DFT results

compound	symmetry	functional	result
C14H18Br2N2S2	P-1	r2SCAN+rVV10	quadrupole coupling size (S) 27.4 MHz; highest NQR line (S) 14.5 MHz; field gradient Vzz (Br) 80.5 ×10²¹ V/m²; field gradient's asymmetry (Br) 0.04; quadrupole coupling size (Br) 601 MHz; highest NQR line (Br) 301 MHz
Ca2MgPd4Si3	P-4m2, tetragonal	DFT-r2SCAN	electrons per atom (filled shells, Pd 4d) 9.4; band centre from the Fermi level (filled shells, Pd 4d) -3.87 eV; electrons per atom (filled shells, Si 3p) 3.2; band centre from the Fermi level (filled shells, Si 3p) -3.19 eV
Sc3Mg3PdGe2	P-62m	DFT-r2SCAN	interband ε2 (3 eV) 11; interband ε2 (5 eV) 8.3
LaCo2Ni	R3m, rhombohedral	DFT-r2SCAN	log moment slope with log volume 0.99; hydrostatic bulk modulus 87.2 GPa
SrSc2In2	P4/mbm, tetragonal	DFT-r2SCAN	nearest neighbours (Sc–Sc) 3.03 Å; nearest neighbours (Sc–In) 3.06 Å; nearest neighbours (Sr–Sr) 3.26 Å
Cu5Si	Amm2	DFT-r2SCAN	energy of formation 0.0 eV/atom
MgPdCuIn	F-43m	DFT-r2SCAN	volume 16 Å³/atom
LaGaSnGe	Pmmm, orthorhombic	DFT-r2SCAN	colour CIELAB (L*) 88; colour CIELAB (a*) 1; colour CIELAB (b*) 4; colour CIELAB (C*) 4